| Crystal | Space group | System | expt. | Method | Remark | Result |
|---|---|---|---|---|---|---|
| monoclinic HfO2 | P2_1/c, no. 14 | Ba_Hf center | - | DFT-r2SCAN | the host may rearrange around Ba_Hf(0) | metastable transition level above valence band (0/-1) 0.71 eV |
| Sr5SeS4 | C2/m, no. 12 | Va_S center, site 4i at 0.4 0 0.1 | - | DFT-HSE06 | further charges may be stable | transition level above valence band (+2/+1) 1.61 eV; transition level below conduction band (+2/+1) 1.69 eV; transition level above valence band (+1/0) 2.74 eV; transition level below conduction band (+1/0) 0.55 eV |
| Mg2CdZnS4 | I-42m | (110) surface, ending in S over 2 Mg, from the bulk band edges | - | DFT-r2SCAN | - | electron affinity 3.44 eV |
| BaRu2O6 | P-31m, no. 162 | (10-11) facet, 2 O termination above Ru, from the bulk band edges | - | DFT-HSE06 | - | ionization potential 6.75 eV |
| Ba2CaReO6 | P-1, no. 2 | (111) facet, Ca termination above Ba and, on the other side, Ba termination above 3 O | - | DFT-r2SCAN | - | mean surface energy 1.10 J/m²; mean tensile surface stress averaged over directions 1.3 N/m |
| β-Ga2O3 | C2/m | Fe on Ga's site, site 4i at 0.34 0 0.19 | Ga2O3 (β, C2/m): defect level below the conduction band 0.8 eV (for Fe, deep acceptor, mainly on octahedral Ga(II) site), defect level below the conduction band 0.8 eV (single crystal, for Fe, acceptor, Fe on Ga site, E2 electron trap, approximate) | r2SCAN with HSE06 band edges | - | transition level above valence band (+2/+1) 0.81 eV; transition level below conduction band (+2/+1) 3.37 eV; transition level above valence band (+1/0) 1.36 eV; transition level below conduction band (+1/0) 2.82 eV; transition level above valence band (0/-1) 3.99 eV; transition level below conduction band (0/-1) 0.19 eV |
| Li2MgBr4 | Cmmm | Na on Mg's site | - | r2SCAN with HSE06 band edges | further charges may be stable | unpaired electrons (charge 0) 1; unpaired electrons (charge -1) 0.00 |
| beta-Si3N4 | - | P_Si–Ti_Si center | - | DFT-HSE06 | - | transition level above valence band (+1/0) 2.84 eV; transition level below conduction band (+1/0) 2.93 eV; transition level above valence band (0/-2) 4.39 eV; transition level below conduction band (0/-2) 1.39 eV |
| MgAs2 | I4_122, no. 98 | Va_As center, in the growth that favours it most | - | r2SCAN with HSE06 band edges | - | formation energy with Fermi level in mid gap 1.72 eV |
| YSc3O6 | Ia-3, no. 206 | (111) facet, 3 O termination above 6 O | - | DFT-r2SCAN | - | outer atoms move out from slab middle (O) -0.07 Å |
| HfVSi | P4/nmm | (001) surface, ending in Hf over Si | - | DFT-r2SCAN | - | surface energy 2.44 J/m² |
| ThCr2Si2-type BaRh2As2 | I4/mmm, no. 139 | (101) facet, a half layer of Ba termination above Rh | - | DFT-r2SCAN | - | tensile surface stress averaged over directions -0.5 N/m |
| cubic CaF2 | - | O_F–O_F center | - | DFT-r2SCAN | - | binding energy (positive if they attract) (O_F(0) + O_F(0) → O_F–O_F(0)) 1.49 eV; binding energy (positive if they attract) (O_F(-1) + O_F(-1) → O_F–O_F(-2)) -0.67 eV |
| FeGe | C2/m | (31-2) surface, ending in FeGe2 over 2 Fe | - | DFT-r2SCAN | - | work function 4.58 eV |
| La2Ag3Ga | Pmm2 | (001) surface, ending in La over Ag | - | DFT-r2SCAN | - | work function 2.60 eV |
| In6WO12 | R-3, no. 148 | F_O center, site 18f at 0.02 0.18 0.88, in the growth that favours it most | - | r2SCAN with HSE06 band edges | further charges may be stable | formation energy with Fermi level in mid gap -1.18 eV |